TiAl3 in I4/mmm, S trapped at a vacancy of Ti, S next to 3 Ti and 9 Al, one Al atom moved from its own site to a site of Ti, including the vacancy's formation, S taken from H2S with release of H2, removed Ti referred to the pure element by r2SCAN+rVV10 on rescaled r2SCAN geometries (remark: not checked against measurements) → solution energy without ZPE correction 2.15 eV, dissolution energy with r2SCAN zero-point correction 2.05 eV
Al in Fm-3m, W on Al's site by r²SCAN (remark: not checked against measurements) → heat of solution of W from bulk tungsten -0.35 eV
an extra W atom in amorphous HfAl2O5, charge +3, Fermi level at mid-gap, mean over cells' lowest sites by r²SCAN (remark: not checked against measurements; a learned potential made the glass) → heat of solution relative to bulk W 2.72 eV, solution energy with a gas-phase W atom as reference -5.20 eV
MoN in Pnma, interstitial Na by RPBE on r2SCAN geometries (remark: not checked against measurements; the perfect host can distort, which makes this less sure; it pushes an atom of Mo off its site) → heat of solution of Na from bulk sodium 7.79 eV
zirconium diboride in P6/mmm, In_{Zr} by RPBE on r2SCAN geometries (remark: not checked against measurements; may not be converged with the cell's size) → defect formation energy of dissolved In, chemical potentials fixed by bulk In and bulk Zr 5.67 eV
vitreous GeS2, one HCl molecule, at one cell's lowest site, centred 2.92 Å from the nearest atom of the undisturbed glass, closest contact H to S 2.12 Å by PBE0-D3(BJ) on r2SCAN+rVV10 geometries (remark: not checked against measurements; a learned potential made the glass; for the intact gas, which may also react with the glass) → ΔE_sol (free gas → dissolved state, negative if exothermic) -0.39 eV
Ru2Al3 in I4/mmm, He bound to the Ru vacancy, He next to 9 Al and 5 Ru, including the vacancy's formation, He taken from He gas, removed Ru referred to the pure element by r²SCAN (remark: not checked against measurements) → solution energy without ZPE correction 4.22 eV, zero-point-corrected energy of solution ΔE_sol 4.30 eV
NbSi2 in P6222, Li on Nb's site by r²SCAN (remark: not checked against measurements) → defect formation energy of dissolved Li, chemical potentials fixed by bulk Li and bulk Nb 2.68 eV